Simulation summary

At the r²SCAN level, trigonal In3Cu2Co in P-3m1 shows a formation energy of 0.1 eV per atom.

According to HSE06, monoclinic PbHf2KSe6 in C2/c (remark: doubtful: it includes the strain energy of another functional's geometry) has a formation energy of -1.1 eV per atom.

According to r²SCAN, orthorhombic Na2RbP in Pmmn has a formation energy of -0.4 eV per atom.

According to HSE06, tetragonal Pd9Fe7 in I4/mmm (remark: not the ground state) has a formation energy of -0.4 eV per atom.

At the MACE-MPA-0 (machine-learned potential) level, monoclinic TiBaS4 in C2/c shows a formation energy of -1.3 eV per atom.

According to PBEsol, triclinic AlAgSiTe2Se2 in P1 has a formation energy of -0.3 eV per atom.

At the rVV10 level, Ga2SeTe2 in R-3m shows a formation energy of -0.2 eV per atom.

At the PBEsol level, cubic Fe2BeSi in Fm-3m shows a formation energy of -0.5 eV per atom.

At the LDA level, triclinic ZnNa2Br2I2 in P1 (remark: doubtful: it includes the strain energy of another functional's geometry) shows a formation energy of -1.3 eV per atom.

According to WC, AgLiWO4 in I-4 has a formation energy of -1.8 eV per atom.

At the HSE06 level, orthorhombic TaTiHf4 in Amm2 (remark: doubtful: it includes the strain energy of another functional's geometry) shows a formation energy of 0.2 eV per atom.

At the LDA level, trigonal Al2ZnGeO6 in P-3m1 (remark: doubtful: it includes the strain energy of another functional's geometry) shows a formation energy of -2.4 eV per atom.

At the PBEsol level, orthorhombic Al3Ru5 in Cmmm (remark: not the ground state) shows a formation energy of -0.3 eV per atom.

According to r²SCAN, tetragonal ZnPt2CaSi in P4/nmm has a formation energy of -0.9 eV per atom.

At the r²SCAN level, LiInPb2O6 in P-31m shows a formation energy of -1.3 eV per atom.

According to PBEsol, tetragonal In5CuCo4 in P4/mmm has a formation energy of 0.1 eV per atom.